[B2GP-PLYP-D3(BJ)//ωB97X-D3(BJ)] gas-phase dissociative electron attachment e⁻ + AlBr3(OMe2) → AlBr2(OMe2)⁻ + Br (remark: not checked against measurements): reaction threshold energy from thermochemistry at 0 K = 2.95 eV
[r2SCAN-D4//ωB97X-D3(BJ)] gas-phase dissociative electron attachment e⁻ + Rh(hfac)(cod) → Rh(cod) + hfac⁻, cod: 1,5-cyclooctadiene, hfac: hexafluoroacetylacetonato (remark: not checked against measurements): reaction threshold energy from thermochemistry at 0 K = 0.82 eV
[r2SCAN-D4//ωB97X-D3(BJ)] gas-phase dissociative ionization e⁻ + SiMe(SH) → SiMe + SH⁺ + 2 e⁻ (remark: not checked against measurements): reaction threshold energy from thermochemistry at 0 K = 14.12 eV
[ωB97M-V//ωB97X-D3(BJ)] the gas-phase dissociative ionization e⁻ + SnH2(CF3) → SnH2 + CF3⁺ + 2 e⁻ (remark: not checked against measurements): reaction threshold energy from thermochemistry at 0 K = 10.63 eV
[ωB97M-V//ωB97X-D3(BJ)] gas-phase dissociative electron attachment e⁻ + SeEtF → SeEt + F⁻ (remark: not checked against measurements): reaction threshold energy from thermochemistry at 0 K = 0.15 eV
[r2SCAN-D4//ωB97X-D3(BJ)] the gas-phase ion-pair formation e⁻ + GeH3(iPr) → GeH2(iPr)⁺ + H⁻ + e⁻ (remark: not checked against measurements): reaction threshold energy from thermochemistry at 0 K = 9.92 eV
[PBE0-D3(BJ)//ωB97X-D3(BJ)] the gas-phase dissociative ionization e⁻ + SnH3(NiPr2) → SnH3 + NiPr2⁺ (rearranged) + 2 e⁻ (remark: not checked against measurements): reaction threshold energy from thermochemistry at 0 K = 7.52 eV
[PBE0-D3(BJ)//ωB97X-D3(BJ)] the gas-phase ion-pair formation e⁻ + Si(vinyl) → Si⁻ + C2H3⁺ + e⁻ (remark: not checked against measurements): reaction threshold energy from thermochemistry at 0 K = 10.72 eV
[ωB97M-V//ωB97X-D3(BJ)] the gas-phase dissociative ionization e⁻ + ScH2(NH2) → ScH2 + NH2⁺ + 2 e⁻ (remark: not checked against measurements): reaction threshold energy from thermochemistry at 0 K = 15.45 eV
[r2SCAN-D4//ωB97X-D3(BJ)] the gas-phase dissociative electron attachment e⁻ + GaCl(PH3) → Ga(PH3) + Cl⁻ (remark: not checked against measurements): reaction threshold energy from thermochemistry at 0 K = 1.01 eV
[r2SCAN-D4//ωB97X-D3(BJ)] the gas-phase ion-pair formation e⁻ + Sb(OEt) → Sb⁻ + OEt⁺ (rearranged) + e⁻ (remark: not checked against measurements): reaction threshold energy from thermochemistry at 0 K = 7.74 eV
[B2GP-PLYP-D3(BJ)//ωB97X-D3(BJ)] appearance of Cl⁺ from gaseous SiHCl under electron impact (co-products: SiH + 2 e⁻) (remark: not checked against measurements): reaction threshold energy from thermochemistry at 0 K = 17.24 eV
[ωB97M-V//ωB97X-D3(BJ)] gas-phase dissociative electron attachment e⁻ + MoO2Cl2(NMe3) → MoO2Cl(NMe3)⁻ + Cl (remark: not checked against measurements; far from the other functionals; a ground state's spin is unsure): reaction threshold energy from thermochemistry at 0 K = 1.98 eV
[CCSD(T)//ωB97X-D3(BJ)] gas-phase DEA pathway of ZnCl2(C2H4) with ZnCl2⁻ as the ionic fragment and C2H4 as the neutral fragment (remark: not checked against measurements): reaction threshold energy from thermochemistry at 0 K = -0.67 eV
[ωB97M-V//ωB97X-D3(BJ)] the gas-phase dissociative ionization e⁻ + SiHClBr2 → SiClBr2⁺ + H + 2 e⁻ (remark: not checked against measurements): reaction threshold energy from thermochemistry at 0 K = 11.41 eV
[PBE0-D3(BJ)//ωB97X-D3(BJ)] gas-phase dissociative electron attachment e⁻ + SnMe3(OAc) → SnMe3 + OAc⁻ (remark: not checked against measurements): reaction threshold energy from thermochemistry at 0 K = 0.91 eV
[CCSD(T)//ωB97X-D3(BJ)] gas-phase dissociative ionization e⁻ + BCl(NEt2) → BCl + NEt2⁺ (rearranged) + 2 e⁻ (remark: not checked against measurements): reaction threshold energy from thermochemistry at 0 K = 8.66 eV
[PBE0-D3(BJ)//ωB97X-D3(BJ)] electron-impact ion-pair formation from gas-phase ReOBr giving ReO⁺ and Br⁻ (remark: not checked against measurements; a ground state's spin is unsure): reaction threshold energy from thermochemistry at 0 K = 9.28 eV
[ωB97M-V//ωB97X-D3(BJ)] electron-attachment-induced cleavage of vapor-phase PbOCl into neutral PbO and the atomic chlorine anion (remark: not checked against measurements; unsure, as CCSD(T) disagrees): reaction threshold energy from thermochemistry at 0 K = -1.53 eV
[ωB97M-V//ωB97X-D3(BJ)] gas-phase dissociative ionization e⁻ + 1,3,5-C6H3F3 → C6H3F2 (SMILES Fc1c[c]cc(F)c1) + F⁺ + 2 e⁻, parent molecule: 1,3,5-trifluorobenzene: reaction threshold energy from thermochemistry at 0 K = 22.92 eV
[PBE0-D3(BJ)//ωB97X-D3(BJ)] dissociative electron capture by gaseous WF2Cl2 to give WFCl2⁻ and atomic fluorine (remark: not checked against measurements; a ground state's spin is unsure): reaction threshold energy from thermochemistry at 0 K = 3.46 eV
[r2SCAN-D4//ωB97X-D3(BJ)] gas-phase reaction e + MoH2Cl4 → MoH2Cl3⁺ + Cl + 2e with rearrangement of the fragment ion (remark: not checked against measurements; the neutral has a lower form): reaction threshold energy from thermochemistry at 0 K = 10.48 eV
[PBE0-D3(BJ)//ωB97X-D3(BJ)] reaction AsOBr2(g) + e⁻ → AsOBr⁺(g) + Br(g) + 2e⁻ (remark: not checked against measurements): reaction threshold energy from thermochemistry at 0 K = 11.36 eV
[PBE0-D3(BJ)//ωB97X-D3(BJ)] gas-phase dissociative electron attachment e⁻ + AlMe2(CH2SiMe3) → AlMe2⁻ + CH2SiMe3 (remark: not checked against measurements): reaction threshold energy from thermochemistry at 0 K = 2.69 eV
[ωB97M-V//ωB97X-D3(BJ)] electron-attachment-induced cleavage of vapor-phase CoF2Cl into neutral CoFCl and the atomic fluorine anion (remark: not checked against measurements): reaction threshold energy from thermochemistry at 0 K = -0.47 eV
[r2SCAN-D4//ωB97X-D3(BJ)] gas-phase dissociative ionization e⁻ + Ru(allyl)(CO)2 → Ru(allyl)(CO)⁺ + CO + 2 e⁻ (remark: not checked against measurements): reaction threshold energy from thermochemistry at 0 K = 9.32 eV
[ωB97M-V//ωB97X-D3(BJ)] reaction OsO2Cl(g) + e⁻ → OsO2⁺(g) + Cl(g) + 2e⁻ (remark: not checked against measurements; spin-contaminated): reaction threshold energy from thermochemistry at 0 K = 14.08 eV
[ωB97M-V//ωB97X-D3(BJ)] gas-phase DEA pathway of NH2OH with NH2⁻ as the ionic fragment and OH as the neutral fragment, parent molecule: hydroxylamine (remark: not checked against measurements): reaction threshold energy from thermochemistry at 0 K = 2.01 eV
[B2GP-PLYP-D3(BJ)//ωB97X-D3(BJ)] the gas-phase dissociative electron attachment e⁻ + PhNMe2 → C7H8N (SMILES C[N]c1ccccc1) + CH3⁻, parent molecule: N,N-dimethylaniline (remark: not checked against measurements; spin-contaminated): reaction threshold energy from thermochemistry at 0 K = 3.11 eV
[PBE0-D3(BJ)//ωB97X-D3(BJ)] electron-impact ion-pair formation from gas-phase AlCl3(PH3) giving AlCl2(PH3)⁺ and Cl⁻ (remark: not checked against measurements): reaction threshold energy from thermochemistry at 0 K = 7.90 eV
[ωB97M-V//ωB97X-D3(BJ)] gas-phase dissociative electron attachment e⁻ + Zn(OMe)2 → Zn(OMe) + OCH3⁻ (remark: not checked against measurements): reaction threshold energy from thermochemistry at 0 K = 2.02 eV
[r2SCAN-D4//ωB97X-D3(BJ)] gas-phase ion-pair formation e⁻ + Ir(EtCp)(C2H4)2 → Ir(EtCp)(C2H4)⁻ + C2H4⁺ + e⁻ (remark: not checked against measurements): reaction threshold energy from thermochemistry at 0 K = 11.46 eV